Computed values

1. bixbyite yttrium sesquioxide, N_O–Ge_Y pair, charge -1, spin 1/2, on the Y site with 6 O at a mean 2.28 Å, about C1 symmetry, nucleus: O with 3 Y at 2.15 to 2.21 Å, 2.84 Å from the atom with the most spin: r2SCAN on HSE06 geometries (remark: this charge is never the stable one) quadrupole coupling eQVzz/h of ¹⁷O 0.93 MHz, net spin on the atom (in its Voronoi cell) 0.019 electrons
2. bare (10-10)-oriented β-Si3N4 surface, C atom (bonded to 3 H and O) of intact adsorbed MeOH, θ = 0.76 nm⁻²: r2SCAN on r2SCAN+rVV10 geometries Bader charge of C (ground state) 0.29 e
3. Ti(OiPr)4 adsorbed on a free monolayer of WS2, associative (non-dissociative) adsorption at 0.72 nm⁻²: ωB97M-V//r2SCAN+rVV10 (remark: not checked against measurements) adsorption energy (negative if bound) -1.22 eV
4. substrate-free film of 8 cation planes cut parallel to (100) from a halite-type GaN crystal (Fm-3m), 2×2 lateral supercell (A = 36 Å²), top and bottom surfaces each carrying 3 H2O: one-shot HSE06 on r2SCAN+rVV10 orbitals and geometries (remark: not checked against measurements; it may have no barrier to the lower form; sensitive to the arrangement of H; only metastable; the k-mesh can miss a band edge) electron affinity (from the bulk band edge, mean of both faces) 3.48 eV
5. amorphous Ga-Zn oxide (Ga:Zn = 1:2), O atom (bonded to 1 Ga and 2 Zn at 1.80 to 1.95 Å), defect-free, quenched sample 6: HSE06 on r2SCAN geometries (remark: such values missed their lab check; a learned potential made the glass) quadrupole coupling C_Q of ¹⁷O 4.25 MHz
6. interstitial O near the interface of SiO2 on Si0.5Ge0.5(001) strained to Si, depth 0.1 Å in Si0.5Ge0.5 (interface 1), 2-fold Si coordination for q = 0, 2-fold for q = -2: HISS (remark: one site in one model; one charge is only metastable; its rebonding leaves an atom further out short of a bond; the same calculation in HSE06 missed its lab check) transition level above valence band of Si0.5Ge0.5 (0/-1) 3.54 eV, transition level above valence band of Si0.5Ge0.5 (0/-2) 2.16 eV
7. asymmetric 33.6° grain boundary (-2 -13 5)/(-3 -3 2) (Σ33) in L12 Zr3Al: PBEsol + Landauer transport (remark: the same calculation in r2SCAN missed its lab check on pure metals' clean boundaries; a lower structure may exist; may depend on the cell's size) specific resistance 2.94 fΩ m², mean electron reflection probability (incident from the (-2 -13 5) grain) 60.4 %, mean electron reflection probability (incident from the (-3 -3 2) grain) 59.2 %, Landauer conductance per area 0.2031 ×10¹⁵ S/m²
8. gaseous CoH(iPr-amd)⁻, triplet, anion of: (N,N'-diisopropylacetamidinato)hydridocobalt: ωB97X-D3(BJ) zero-point energy 6.761 eV